DFT-r2SCAN predicts that SrCaAg2P2 (space group P-3m1, #164) has a CBM effective mass of 0.66 mₑ.
r²SCAN+rVV10 predicts that Ge3Se2I2 (space group C2/m) has a CBM effective mass of 0.25 mₑ.
r²SCAN+rVV10 predicts that C8H8O3 (space group Cc, #9) has a CBM effective mass of 4.60 mₑ.
DFT-r2SCAN predicts that CsNbF6 (space group R-3) has a CBM effective mass of 36.00 mₑ.